{"formula": "magnesium hafnate", "sg": "R3̄", "xc": "r2SCAN", "band center of the strongest IR absorption [cm-1]": 317, "I_IR of the strongest band [km/mol]": 1543, "sum of infrared (IR) band intensities [km/mol]": 4163, "highest infrared-active longitudinal optical mode frequency [cm-1]": 718}
{"formula": "monoclinic Cu₂SiS₃", "xc": "r2SCAN", "band center of the strongest IR absorption [cm-1]": 552, "I_IR of the strongest band [km/mol]": 489, "sum of infrared (IR) band intensities [km/mol]": 1822, "highest infrared-active longitudinal optical mode frequency [cm-1]": 581}
{"formula": "Ge₃Si₁₃", "sg": "P1", "xc": "r2SCAN", "band center of the strongest IR absorption [cm-1]": 166, "I_IR of the strongest band [km/mol]": 0.36, "sum of infrared (IR) band intensities [km/mol]": 7.09, "highest infrared-active longitudinal optical mode frequency [cm-1]": 507}
{"formula": "GaAgSr₂F₈", "sg": "C2/m", "xc": "r2SCAN", "band center of the strongest IR absorption [cm-1]": 294, "I_IR of the strongest band [km/mol]": 479, "sum of infrared (IR) band intensities [km/mol]": 2522, "highest infrared-active longitudinal optical mode frequency [cm-1]": 545}
{"formula": "Zr₆Ba₂BCl₁₇", "sg": "I4/m", "xc": "r2SCAN+rVV10 and r2SCAN", "band center of the strongest IR absorption [cm-1]": 286, "I_IR of the strongest band [km/mol]": 732, "sum of infrared (IR) band intensities [km/mol]": 3748, "highest infrared-active longitudinal optical mode frequency [cm-1]": 663}
{"formula": "stannite-type ZnCu₂SiTe₄", "xc": "r2SCAN+rVV10 and r2SCAN", "band center of the strongest IR absorption [cm-1]": 324, "I_IR of the strongest band [km/mol]": 403, "sum of infrared (IR) band intensities [km/mol]": 975, "highest infrared-active longitudinal optical mode frequency [cm-1]": 358}
{"formula": "BaCaMn2O5", "sg": "P4/mmm", "xc": "r2SCAN+U and HSE06", "band center of the strongest IR absorption [cm-1]": 522, "I_IR of the strongest band [km/mol]": 3767, "sum of infrared (IR) band intensities [km/mol]": 9609, "highest infrared-active longitudinal optical mode frequency [cm-1]": 743}
{"formula": "Mg(HSeO₃)₂·4H₂O", "sg": "C2/c", "xc": "r2SCAN+rVV10 and r2SCAN", "band center of the strongest IR absorption [cm-1]": 2894, "I_IR of the strongest band [km/mol]": 5478, "sum of infrared (IR) band intensities [km/mol]": 26370, "highest infrared-active longitudinal optical mode frequency [cm-1]": 3509}
{"formula": "K2Sn(NH2)6", "sg": "R-3", "xc": "r2SCAN", "band center of the strongest IR absorption [cm-1]": 712, "I_IR of the strongest band [km/mol]": 588, "sum of infrared (IR) band intensities [km/mol]": 3568, "highest infrared-active longitudinal optical mode frequency [cm-1]": 3505}
{"formula": "Na2Ni(SeO4)2·2H2O", "sg": "P-1", "xc": "r2SCAN+U and HSE06", "band center of the strongest IR absorption [cm-1]": 3408, "I_IR of the strongest band [km/mol]": 4658, "sum of infrared (IR) band intensities [km/mol]": 14279, "highest infrared-active longitudinal optical mode frequency [cm-1]": 3474}
{"formula": "Fe₉O₁₀", "sg": "P1̄", "xc": "r2SCAN+U and HSE06", "band center of the strongest IR absorption [cm-1]": 289, "I_IR of the strongest band [km/mol]": 2366, "sum of infrared (IR) band intensities [km/mol]": 13692, "highest infrared-active longitudinal optical mode frequency [cm-1]": 596}
{"formula": "Zn4InGaO7", "sg": "P63/mmc", "xc": "r2SCAN", "band center of the strongest IR absorption [cm-1]": 351, "I_IR of the strongest band [km/mol]": 1921, "sum of infrared (IR) band intensities [km/mol]": 7107, "highest infrared-active longitudinal optical mode frequency [cm-1]": 634}
{"formula": "SnLa₂O₅", "sg": "Pbam", "xc": "r2SCAN", "band center of the strongest IR absorption [cm-1]": 269, "I_IR of the strongest band [km/mol]": 1883, "sum of infrared (IR) band intensities [km/mol]": 7154, "highest infrared-active longitudinal optical mode frequency [cm-1]": 606}
{"formula": "BaMg3GeN4", "sg": "Cm", "xc": "r2SCAN", "band center of the strongest IR absorption [cm-1]": 392, "I_IR of the strongest band [km/mol]": 1332, "sum of infrared (IR) band intensities [km/mol]": 8504, "highest infrared-active longitudinal optical mode frequency [cm-1]": 769}
{"formula": "SrMo₂P₃O₁₂", "sg": "P1̄", "xc": "r2SCAN+U and HSE06", "band center of the strongest IR absorption [cm-1]": 952, "I_IR of the strongest band [km/mol]": 2799, "sum of infrared (IR) band intensities [km/mol]": 18724, "highest infrared-active longitudinal optical mode frequency [cm-1]": 1245}
{"formula": "Sm(SO4)(OH)", "sg": "P21/c", "xc": "r2SCAN", "band center of the strongest IR absorption [cm-1]": 1152, "I_IR of the strongest band [km/mol]": 869, "sum of infrared (IR) band intensities [km/mol]": 5484, "highest infrared-active longitudinal optical mode frequency [cm-1]": 3683}
{"formula": "zirconium(II) bromide", "sg": "P1̄", "xc": "r2SCAN+rVV10 and HSE06", "band center of the strongest IR absorption [cm-1]": 167, "I_IR of the strongest band [km/mol]": 39.0, "sum of infrared (IR) band intensities [km/mol]": 261, "highest infrared-active longitudinal optical mode frequency [cm-1]": 248}
{"formula": "Ti₄Y₃CaO₁₂", "sg": "P1", "xc": "r2SCAN+U and HSE06", "band center of the strongest IR absorption [cm-1]": 343, "I_IR of the strongest band [km/mol]": 2244, "sum of infrared (IR) band intensities [km/mol]": 23082, "highest infrared-active longitudinal optical mode frequency [cm-1]": 722}
{"formula": "GaSr₃P₃", "sg": "Cmce", "xc": "r2SCAN+rVV10 and r2SCAN", "band center of the strongest IR absorption [cm-1]": 209, "I_IR of the strongest band [km/mol]": 562, "sum of infrared (IR) band intensities [km/mol]": 3538, "highest infrared-active longitudinal optical mode frequency [cm-1]": 338}
{"formula": "trisodium arsenide", "sg": "P6₃/mmc", "xc": "r2SCAN", "band center of the strongest IR absorption [cm-1]": 120, "I_IR of the strongest band [km/mol]": 307, "sum of infrared (IR) band intensities [km/mol]": 621, "highest infrared-active longitudinal optical mode frequency [cm-1]": 224}
{"formula": "AgSi₂BO₆", "sg": "C2/c", "xc": "r2SCAN", "band center of the strongest IR absorption [cm-1]": 978, "I_IR of the strongest band [km/mol]": 1834, "sum of infrared (IR) band intensities [km/mol]": 8726, "highest infrared-active longitudinal optical mode frequency [cm-1]": 1228}
{"formula": "CoSrSbO₅", "sg": "C2/c", "xc": "r2SCAN+U and HSE06", "band center of the strongest IR absorption [cm-1]": 627, "I_IR of the strongest band [km/mol]": 953, "sum of infrared (IR) band intensities [km/mol]": 7006, "highest infrared-active longitudinal optical mode frequency [cm-1]": 819}
{"formula": "Y4N2Te2Se", "sg": "C2/m", "xc": "r2SCAN", "band center of the strongest IR absorption [cm-1]": 567, "I_IR of the strongest band [km/mol]": 3231, "sum of infrared (IR) band intensities [km/mol]": 8831, "highest infrared-active longitudinal optical mode frequency [cm-1]": 652}
{"formula": "Mg3MnO4", "sg": "I4/mmm", "xc": "r2SCAN+U and HSE06", "band center of the strongest IR absorption [cm-1]": 345, "I_IR of the strongest band [km/mol]": 2681, "sum of infrared (IR) band intensities [km/mol]": 5009, "highest infrared-active longitudinal optical mode frequency [cm-1]": 683}
{"formula": "MnF4", "sg": "I41/a", "xc": "r2SCAN+U and HSE06", "band center of the strongest IR absorption [cm-1]": 494, "I_IR of the strongest band [km/mol]": 981, "sum of infrared (IR) band intensities [km/mol]": 1865, "highest infrared-active longitudinal optical mode frequency [cm-1]": 789}
{"formula": "orthorhombic silicon diarsenide", "xc": "r2SCAN+rVV10 and r2SCAN", "band center of the strongest IR absorption [cm-1]": 378, "I_IR of the strongest band [km/mol]": 124, "sum of infrared (IR) band intensities [km/mol]": 301, "highest infrared-active longitudinal optical mode frequency [cm-1]": 445}
{"formula": "tetragonal thallium indium telluride", "sg": "I4/mcm", "xc": "r2SCAN+rVV10 and r2SCAN", "band center of the strongest IR absorption [cm-1]": 143, "I_IR of the strongest band [km/mol]": 263, "sum of infrared (IR) band intensities [km/mol]": 661, "highest infrared-active longitudinal optical mode frequency [cm-1]": 172}
{"formula": "Fe₂KSe₃", "sg": "Cmcm", "xc": "r2SCAN and HSE06", "band center of the strongest IR absorption [cm-1]": 246, "I_IR of the strongest band [km/mol]": 338, "sum of infrared (IR) band intensities [km/mol]": 663, "highest infrared-active longitudinal optical mode frequency [cm-1]": 314}
{"formula": "AgAuF4", "sg": "I4/mcm", "xc": "r2SCAN", "band center of the strongest IR absorption [cm-1]": 544, "I_IR of the strongest band [km/mol]": 389, "sum of infrared (IR) band intensities [km/mol]": 885, "highest infrared-active longitudinal optical mode frequency [cm-1]": 592}
{"formula": "La5AgTe8", "sg": "I-4", "xc": "r2SCAN+rVV10 and r2SCAN", "band center of the strongest IR absorption [cm-1]": 105, "I_IR of the strongest band [km/mol]": 480, "sum of infrared (IR) band intensities [km/mol]": 3457, "highest infrared-active longitudinal optical mode frequency [cm-1]": 165}
{"formula": "Ag₂K₂GeS₄", "sg": "Fddd", "xc": "r2SCAN", "band center of the strongest IR absorption [cm-1]": 348, "I_IR of the strongest band [km/mol]": 469, "sum of infrared (IR) band intensities [km/mol]": 1825, "highest infrared-active longitudinal optical mode frequency [cm-1]": 386}
{"formula": "ThCu₂Ba₂Se₅", "sg": "C2/m", "xc": "r2SCAN+rVV10 and r2SCAN", "band center of the strongest IR absorption [cm-1]": 135, "I_IR of the strongest band [km/mol]": 525, "sum of infrared (IR) band intensities [km/mol]": 1718, "highest infrared-active longitudinal optical mode frequency [cm-1]": 219}